Formula, Space group, Case, Method, Remark, Result
molybdic anhydride-II, "P21/m, #11", "chlorine at the oxygen position (Cl_O), 2e site (0.23, 0.25, 0.45)", r²SCAN+rVV10 with HSE06 band edges, further charges may be stable, charge-state transition level (+1/0) referenced to the VBM 2.15 eV; charge-state transition level (+1/0) under the CBM 1.13 eV
beta-gallium sesquioxide, -, fluorine-sulfur pair (F_O–S_O), DFT (r2SCAN), -, lowest total energy found for defects 3.92 Å apart minus that of the nearest pair in the +1 charge state 0.15 eV
stannic sulfide (SnS2), "Fd-3m, #227", "(210) facet, terminated by 0.5 S (out of SnS2), with SnS1.5 (out of SnS2) and SnS2 beneath", DFT (r2SCAN), -, calculated surface electronic gap 1.04 eV
BaMo4O8(PO4)2, I-42m, "F on O's site, site 8i at 0.14 0.14 0.22, in the growth that favours it most", r²SCAN with HSE06 band edges, further charges may be stable, "formation energy (charge +1, Fermi level at VBM) -0.28 eV; formation energy (charge 0, Fermi level at VBM) 0.97 eV"
rock-salt MgS, Fm-3m, "Sc on Mg's site, in the growth that favours it most", r²SCAN with HSE06 band edges, further charges may be stable, defect formation enthalpy with the Fermi energy at midgap -0.61 eV
BaSn2S5, "Pccn, #56", "neutral vacancy on the tin sublattice (V_Sn), Sn-rich limit", r²SCAN+rVV10, -, Δμ_tot 0.0 Bohr magnetons
V3Te4Se2, "C2/m, #12", -, r²SCAN+rVV10, -, area-normalized exfoliation energy 26.6 meV/Å^2; exfoliation energy E_exf 105 meV atom⁻¹; interlayer binding energy for an energetically more favourable stacking 27.3 meV/Å^2; monolayer density of states at the Fermi level 0.43 per eV per atom; work function W of the 2D sheet 5.07 eV
InAl3N4, Cm, self-trapped electron, DFT (r2SCAN), no self-trapped carrier was found, polaron self-trapping energy 0.00 eV